Calculated properties

- MgMn2Pt3 (space group P4/mmm, #123): r2SCAN meta-GGA net magnetization 0.00 Bohr magnetons per atom
- CaY2Au (space group Cmcm, #63): r2SCAN meta-GGA net magnetization 0.26 Bohr magnetons per atom
- CoGaRhO4 (space group P4122, #91): r²SCAN+U net magnetization 0.00 Bohr magnetons per atom
- Tl2IrF6 (space group I4/mmm, #139): r2SCAN meta-GGA net magnetization 0.00 Bohr magnetons per atom
- CsPdPaTe3 (space group P21/m, #11): r²SCAN+rVV10 net magnetization 0.04 Bohr magnetons per atom
- EuNiH3 (space group Pm-3m, #221): r2SCAN meta-GGA net magnetization 1.39 Bohr magnetons per atom
- CrAsSe3 (space group Pnma): r²SCAN+rVV10 net magnetization 0.60 Bohr magnetons per atom
- Sc12Co5In (space group Immm, #71): r2SCAN meta-GGA net magnetization 0.00 Bohr magnetons per atom